Computed values

When Ba<sub>4</sub>Ta<sub>2</sub>O<sub>9</sub> (P-62m) is calculated with r2SCANh, of the electrons alone, at long wavelengths, the real part of the refractive index is 1.891 and the n<sub>max</sub> − n<sub>min</sub> is 0.087.